DFT results

[r2SCAN meta-GGA] Ca4SbS2Cl (space group I4/mmm): θD^el = 358.8 K
[r2SCAN meta-GGA] Sr2SnSb2 (space group Cmc2_1): θD^el = 172.2 K